r²SCAN run on carbon at the Σ3 (111) coherent twin boundary with a [11̄0] tilt axis in fcc copper, interstitial solute, N/A = 1.51 nm⁻² (remark: the solute's site lies off the boundary plane) finished: shortest C–Cu interatomic distance = 1.91 angstrom, net atomic charge of the C solute from Bader analysis = -1.01 e, GB expansion along the plane normal, referenced to the clean GB = 0.07 angstrom